Simulation summary

One NH3 molecule in CH2-bridged OSG (SiCOH) with CH2 at 25% of the bridging sites (modeled as Si32C16O48H32) (at one cell's lowest site, centred 2.35 Å from the nearest atom of the undisturbed glass, closest contact H to O 2.16 Å) was studied in r²SCAN+rVV10 (remark: not checked against measurements; the glass is a bond-switching model), where its solution energy (from the free gas, negative if bound) equals -0.52 eV and its zero-point correction to the solution energy equals 0.06 eV.
Within r²SCAN with semicore states, an O atom (bonded to 2 In and 2 Zn at 1.97 to 2.26 Å) in amorphous indium gallium zinc oxide with an atomic ratio of In:Ga:Zn = 1:3:2 (defect-free, quenched sample 7) (remark: such values missed their lab check; a learned potential made the glass; the sign means little, as η is near 1) is found to have a quadrupole coupling C_Q of ¹⁷O of 1.40 MHz.